Calculated properties

1. NaNb3O6 in Immm: HSE06 net spin moment 0.00 μB per atom
2. zinc rhodium oxide spinel(311) surface: r2SCAN surface energy σ 1.87 J m-2
3. Ag2O3 in Fdd2: r2SCAN net spin moment 0.00 μB per atom
4. Ca3Nb6O11 in P-3m1: r2SCAN+rVV10 bulk modulus 177 GPa
5. CCrLi2O7P in P2_1: r2SCAN+U (remark: without LO-TO splitting) top zone-centre optical mode 1650 cm-1
6. Fe12As5 in R32: r2SCAN+rVV10 elastic shear modulus 47 GPa, Young's modulus of elasticity 125 GPa
7. MgN2Ti in P2/c: HSE06 calculated band gap Eg 1.36 eV
8. NbNi2Te3 in P2_1/m: r2SCAN+rVV10, with independent particles optical constant k of the film at 365 nm 2.08, film refractive index at 365 nm 2.42
9. paraelectric tin thiohypodiphosphate: r2SCAN+rVV10 formation energy from the elements -0.42 eV/atom
10. CaCeO8P2 in I-4m2: r2SCAN+rVV10 mass density 4.18 g/cm3, decomposition energy ΔEd (compound minus competing phases) -49 meV/atom, cohesive energy 6.16 eV/atom
11. Al2Ca4O11Si2 in Cc: DD-RSH-CAM calculated band gap Eg 8.37 eV
12. GeSSe in P2_1/c: r2SCAN+D4 average volume per atom 26.1 A^3/atom
13. DyPaO4 in P4/mmm, elements: metals: HSE06 minimum site-exchange energy of two unlike atoms 0.25 eV
14. O9Sc4Sr3 in R32: r2SCAN, static, by perturbation theory max. static d_eff (all polarizations parallel) 0.82 pm/V, powder-averaged static SHG coefficient 0.563 pm/V
15. Hf3SiN2 in P63/mmc: r2SCAN elastic shear modulus 122 GPa, Young's modulus of elasticity 308 GPa
16. MnCo7 in I4/mmm: Meep, on r2SCAN 193 nm extinction ratio as a wire-grid polarizer 14.1 dB, WGP transmission T (λ = 193 nm) 26 %